- Hf3SnO8 (space group P1), (-111) surface: r2SCAN surface formation energy 1.38 J m-2
- monoclinic Bi<sub>4</sub>Sb<sub>3</sub>S (space group Pm, no. 6), (1 0 -1) face: r2SCAN+rVV10 surface formation energy 0.36 J m-2
- tetragonal V<sub>2</sub>FeGe (space group P4<sub>2</sub>/mmc, no. 131), (1 0 0) face: r2SCAN surface formation energy 2.15 J m-2
- L12 YIn<sub>3</sub>, (2 2 1) face: LDA surface formation energy 1.03 J m-2
- AgGaTeSe (space group I212121), (011) surface: r2SCAN surface formation energy 0.29 J m-2
- monoclinic BaZnVF<sub>7</sub> (space group P2<sub>1</sub>/c, no. 14), (1 0 -2) face: r2SCAN+rVV10 surface formation energy 0.59 J m-2
- tetragonal CaY<sub>2</sub>Ge<sub>4</sub>O<sub>12</sub> (space group P4/nbm, no. 125), (2 1 1) face: r2SCAN (remark: perhaps lowered by a distortion) surface formation energy 1.29 J m-2
- hexagonal Sc<sub>3</sub>InN<sub>2</sub> (space group P6<sub>3</sub>/mmc, no. 194), (10-12) face: r2SCAN surface formation energy 1.50 J m-2
- orthorhombic VCoGe (space group Pnma, no. 62), (1 0 0) face: r2SCAN surface formation energy 1.96 J m-2
- tetragonal WSi (space group P4/nmm, no. 129), (1 0 1) face: r2SCAN surface formation energy 2.71 J m-2
- LiCdVO4 (space group Cmcm), (010) surface: r2SCAN+U (remark: may be polar) surface formation energy 2.01 J m-2
- K8NaAg7Bi8Cl40 (space group C2), (51-2) surface: r2SCAN surface formation energy 0.14 J m-2